A freestanding sheet of ordered Sn0.5Ge0.5In2Te4 (C2/m) (1 monolayer) was studied in HSE06 (remark: doubtful: this k-mesh is coarse for a metal), where its work function Φ equals 5.2 eV.

Ga_Zn (next to 4 Hf, 4 Y and 3 Zn) in Zn2Hf3Y2 (R3m) (1 out of 8) was studied in HSE06, where its substitutional energy equals -0.5 eV.

Within optB86b-vdW, the (10-10) Cu3Ti surface (P6_3/mmc) (9.2 Å thick film) (remark: doubtful: it includes the strain energy of another functional's geometry) is found to have a surface energy of 1.8 J m-2.

Within PBEsol, the (10-10) surface of SrSn2Se3 (P-3m1) (7.4 Å film) is found to have an EA of 4.5 eV.

A neutral Li interstitial in SrBi2HfO6 (R3) (30-atom cell, from the pure elements) was studied in optPBE-vdW (remark: doubtful: it includes the strain energy of another functional's geometry), where its formation energy E_f equals 0.2 eV.

Within r2SCAN, Nb_Co in AlCoMn2 (F-43m) (1 out of 8) (remark: doubtful) is found to have a net spin magnetic moment per cell of 60 μ_B and a largest single-site spin moment (m_max) of 3.630 μ_B.

CuLaO3 (Imma) was studied in HSE06, where its DOS within ~0.4 eV of E_F equals 0.191 states/eV per atom.

Hg_Cd (site 3 of 3) in ordered Mg0.125Cd0.375Zn0.5O (Pm) (1 out of 6) was studied in SevenNet-0 (machine-learned potential), where its substitutional energy equals 1.7 eV.

Within HISS, the (100) surface of BeZnS2 (Pna21) (15.5 Å film) is found to have a calculated direct gap E_g,dir of 4.856 eV.

Within LDA, a sheet of WSnS2Se2 (remark: doubtful) is found to have a work function Φ of 5.9 eV.

Within HSE06, AuPd5Mg2Ca4As8 (Amm2) (close dopant pair) (remark: doubtful: it includes the strain energy of another functional's geometry) is found to have an energy of the pair relative to the two isolated defects of -0.004 eV.

Within GW (G0W0 from r2SCAN), In2Ga2Al3Sb7 (P1) is found to have a calculated largest eigenvalue gap in the neighborhood of the Fermi level of 1.194 eV and a calculated ε(lowest unoccupied) − ε(highest occupied) of 1.194 eV.

Within HSE06, neutral V_Ga in GaCu2RuSc4 (R-3m) (relative to the pure elements, supercell of 32 atoms) (remark: doubtful: it includes the strain energy of another functional's geometry) is found to have a formation energy E_f of 2.2 eV.

the (010) CoCrP surface (Pnma) (3.5 Å thick film) was studied in PBEsol, where its surface energy equals 2.7 J m-2.

Within rev-vdW-DF2, the (110) GaCoRuV surface (P4mm) (4.2 Å thick film) is found to have a magnetic moment of 0.0 Bohr magnetons per atom.

In_Ir in Sn2Ir (Fm-3m) (1 out of 8) was studied in HSE06, where its DOS within ~0.4 eV of E_F equals 0.279 states/eV per atom.

Within BEEF-vdW, the (110) surface of Hf3ZrRh2 (P4/mmm) (4.6 Å film) (remark: doubtful: it includes the strain energy of another functional's geometry) is found to have a surface energy of 1.7 J m-2.

Pt_Rh (site 2 of 2) in RhNb (P2/m) (1 out of 12) was studied in r2SCAN+SOC, where its substitutional energy equals -0.6 eV.

Within r2SCAN, ZnCu2IrSc4 (R-3m) is found to have an average volume per atom of 17 A^3/atom.

Zn2CdSSe2 (I-4m2) was studied in HSE06, where its ΔE_f equals -0.8 eV atom⁻¹.

Within PBEsol, the (100) surface of beta-RbCrCl3 (C2/m) (18.0 Å film) (remark: not the ground state) is found to have a largest single-site spin moment (m_max) of 3.481 μ_B.

Within r2SCAN+rVV10, Al8Fe5 (I-43m) (remark: doubtful: it includes the strain energy of another functional's geometry) is found to have a ΔE_f of -0.2 eV atom⁻¹.

ThCr2Si2-type Co2SrSi2 was studied in MACE-MPA-0 (machine-learned potential), where its ΔE_f equals -0.5 eV atom⁻¹.

Within r2SCAN, neutral V_Bi in BiIn (I4/m) (periodic cell with 24 atoms) is found to have a mean radial shift ⟨Δr⟩ of the defect's first neighbours (negative if inward) of 0.079 Å and a maximum change in position of a host atom of 0.395 Å.

BiGaNi2Hf2 (I-42d) was studied in SevenNet-l3i5 (machine-learned potential), where its ΔE_f equals -0.5 eV atom⁻¹.

Neutral V_Cs in Cs3PS3 (R3m) (periodic cell with 28 atoms) was studied in r2SCAN+rVV10, where its calculated largest eigenvalue gap in the neighborhood of the Fermi level equals 1.828 eV and its calculated ε(lowest unoccupied) − ε(highest occupied) equals 0.537 eV.

Within AM05, Sn7NbIr4 (Immm) (close dopant pair) is found to have a DOS within ~0.4 eV of E_F of 0.385 states/eV per atom.

Co_Cu in CuAu-ordered AlCuS2 (1 out of 16) was studied in HSE06 (remark: doubtful: it includes the strain energy of another functional's geometry), where its substitutional energy equals 0.2 eV.

La4P4SeS3 (Pmn21) was studied in PET-OMAD-S+D3(BJ) (machine-learned potential), where its G_Hill equals 27.84 GPa, its Young's modulus E in the Hill approximation equals 71.90 GPa, its highest Gamma-point phonon wavenumber of the calculated cell equals 409.7 cm⁻¹, its ΔE_mix vs. Pnma LaPS and Pnma LaPSe equals 1.441 meV/atom, its ν (Hill average) equals 0.291 and its longitudinal acoustic velocity (polycrystalline average) equals 4.206 km s⁻¹.

Within PBEsol, the (100) surface of Mg6AuZn (I4/mmm) (4.6 Å film) is found to have a calculated band gap E_g of 0.0 eV.

Within HSEsol, Ga3AgBa (I4mm) is found to have a calculated band gap E_g of 0.0 eV.

Within SOGGA, the (0001) Sn10Au4Ni surface (R-3m) (19.9 Å thick film) is found to have a DOS within ~0.2 eV of E_F of 0.468 states/eV per atom.